Computed values

1. amorphous HfO2 with 6.7 OH per nm², reaction O-H* + Hf(MeCp)2Me(OMe) → O-Hf(MeCp)2(OMe)* + CH4 (Hf(MeCp)2Me(OMe) = methoxo(methyl)bis(methylcyclopentadienyl)hafnium) at a full inhibitor layer of ethanol (bound by EtOH + OH* → C2H5O* + H2O; 5.9 per nm²), 1.19 nm² cell, gas at 10 Pa: transition-state theory on r²SCAN+rVV10 (remark: not checked against measurements; a higher saddle may lie on the way; a surface atom is drawn up, over an unknown barrier; an unconfirmed saddle; one patch of a glass that a learned potential made; with estimated vibrations) log10 of the net turnover frequency in s⁻¹ at 150 °C, neglecting competing reactions -35.1, log10 of the net turnover frequency in s⁻¹ at 250 °C, neglecting competing reactions -29.3, log10 of the net turnover frequency in s⁻¹ at 350 °C, neglecting competing reactions -25.4